| Compound | Space group | System | Method | Result |
|---|---|---|---|---|
| SmCoIn$_{5}$ | #123 | (112) surface plane, 2 In termination above SmCoIn | DFT (r2SCAN) | outer atoms move out from slab middle (In) 0.13 Å |
| Ag$_{2}$MgGeS$_{4}$ | #82 | (110) surface plane, half a layer of AgMg termination above S | DFT (r2SCAN) | outer atoms move out from slab middle (Ag) -0.71 Å; outer atoms move out from slab middle (Mg) -1.46 Å |
| Ba6Te2Se3S | C2/m | (11-2) surface, ending in Ba6Te2Se3S over Ba6Te2Se3S | r2SCAN+rVV10 | outer atoms move out from slab middle (Te) 0.17 Å; outer atoms move out from slab middle (S) -0.25 Å |
| Sr$_{2}$Ru$_{2}$Ge$_{2}$N | #12 | (001) surface plane, Sr termination above Ge | DFT (r2SCAN) | outer atoms move out from slab middle (Sr) -0.09 Å |